Computed values

a (110)-oriented AlGaScN3 surface (space group I4mm, #107) (8.6 Å thick layer) was studied in DFT (LDA) (remark: doubtful: it includes the strain energy of another functional's geometry), where its surface energy equals 1.21 J m⁻².
A sheet of W2SSe3 (space group P2/m) (1 layer) was studied in PBE0@PBE (remark: doubtful), where its EA equals 3.08 eV.
a (001)-oriented Co surface (space group Fm-3m, #225) (13.8 Å thick layer) was studied in DFT-PBEsol, where its surface energy equals 2.99 J m⁻². Experimentally, Co (Fm-3m) has a mean surface energy of 2.282 J/m² (high temperature, near melting point).
half-Heusler IrTiSb was studied in PET-OMat-S (machine-learned potential), where its V/N equals 19.6 Å^3/atom.
Within SevenNet-0 (machine-learned potential), a neutral S vacancy (4-fold site) in a sheet of NiGa2S4 (28-atom cell, from the pure elements) is found to have an E_form of 0.75 eV.
The neutral point defect V(O) (site 4 of 6) in YLa3O6 (space group P3m1, #156) (30-atom supercell) was studied in DFT-PBE, where its calculated max. energy gap near E_F equals 2.959 eV and its calculated energy gap between occupied and unoccupied states equals 0.814 eV.
A neutral C interstitial in rock-salt NbC (space group Fm-3m) (32-atom cell) was studied in DFT-PBEsol, where its electronic DOS in a window of about ±0.4 eV centered on the Fermi energy equals 0.349 states/eV per atom.
Within DFT-PBEsol, the point defect B(Si) in quartz (SiO2) (space group P3221, #154) (1 of 9 replaced) is found to have a total spin moment per cell of 1 Bohr magnetons and a largest atomic spin magnetic moment of 0.162 Bohr magnetons.